We ran ωB97X-D3(BJ) on gaseous SeH(SiMe3)⁺ (doublet, cation of: hydrido(trimethylsilyl)selenium) and found that its Se-H distance (center to ligand) is 1.474 Å, its Se-Si distance is 2.442 Å and its H-Se-Si angle is 95 degrees.

When gaseous SeH(tBu) is calculated with PBE0-D3(BJ), the Se-H distance (centre to ligand) is 1.467 Å, the Se-C distance (centre to ligand) is 1.985 Å, the intrinsic atomic orbital charge on the central Se is -0.07 e and the Bader charge on the central Se is 0.12 e.